Computed values

crystal	space group	system	functional	remark	result
PbNb$_2$O$_6$	C2/m	+3% (001) biaxial strain, out-of-plane dimension fixed	MACE-MPA-0 (machine-learned potential)	-	strain energy E$_s$ 19.96 meV atom⁻¹; mean biaxial stress (tension positive) 6.505 GPa
Ga3AlSb4	Amm2	-	PET-OMAD-S (machine-learned potential)	without LO-TO splitting	highest-frequency Γ mode without LO–TO splitting 318 cm⁻¹
BaSr3H6Br2	Cm	-	GGA-PBEsol	-	calculated energy gap 1.85 eV
InAl$_3$PSb$_3$	R3m	uniaxial [11$\bar{2}$0] strain of -1%	HSE	-	calculated energy gap 0.97 eV
Cd$_2$AgGaTe$_4$	I$\bar{4}$2m	-	PET-OMAD-S (machine-learned potential)	-	Voigt–Reuss–Hill shear modulus 16.15 GPa; Young's modulus (Voigt–Reuss–Hill average) 43.14 GPa; elastic constant C$_{11}$ 57.78 GPa; elastic constant C$_{12}$ 37.08 GPa; elastic constant C$_{13}$ 36.84 GPa; elastic constant C$_{33}$ 56.14 GPa
W$_2$PtAg	Amm2	-	r2SCAN+SOC	-	DOS near E$_F$ (about ±0.2 eV) 0.801 states/eV per atom
Y3Lu3Ru4In2	I4/mmm	-	SOGGA	-	average volume per atom 20.4 Å3/atom
Sr$_3$Ag$_2$Mg$_2$P$_4$	P$\bar{3}$m1	biaxially strained by +1% in the (10$\bar{1}$0) plane	PET-OMAD-S (machine-learned potential)	-	strain energy E$_s$ 1.553 meV atom⁻¹; mean biaxial stress (tension positive) 1.083 GPa
Al2GeTe	I-42d	+1.5% shear strain between [100] and [001]	B3LYP+SOC	-	calculated energy gap 2.06 eV
Mn$_2$FeSn$_3$	Cmmm	-	optB86b-vdW+SOC	-	total magnetic moment per atom 0.95 μB per atom
CdSiN$_2$	I$\bar{4}$2d	+2.4% (001) biaxial strain, out-of-plane dimension fixed	DD-RSH-CAM	-	calculated energy gap 3.15 eV
Na2MoBr6	R-3	-	rVV10	-	lowest zone-center optical phonon frequency (negative if imaginary) 31.75 cm⁻¹
MoNiAl2	P4mm	-	PET-OMat-S (machine-learned potential)	without LO-TO splitting	highest-frequency Γ mode without LO–TO splitting 299 cm⁻¹
Rb$_2$VMnF$_6$	Fm$\bar{3}$m	-	HSE	-	calculated energy gap 3.55 eV
Au$_5$SiP	P4/mmm	-	rMS-RPBEl	-	DOS near E$_F$ (about ±0.2 eV) 0.287 states/eV per atom
YPdAg$_4$	R3m	-	MACE-MPA-0 (machine-learned potential)	-	elastic constant C$_{44}$ 32.26 GPa; Voigt-Reuss-Hill Poisson ratio ν$_{VRH}$ 0.336; longitudinal sound speed in the polycrystalline material 3.894 km/s; isotropic aggregate V$_S$ 1.934 km/s; elastic Debye temperature θ$_D$ 240.1 K